DFT results

Zn2HgSe2Te (Cm) by r2SCAN meta-GGA → maximum phonon frequency at Γ (simulation cell) 210.5 cm-1
In2GaAlSb3As (P1) by HSE06 hybrid DFT → maximum phonon frequency at Γ (simulation cell) 329.7 cm-1, E_mix (ref. In2GaAlAs4 and In2GaAlSb4, both I-4) 13.04 meV atom⁻¹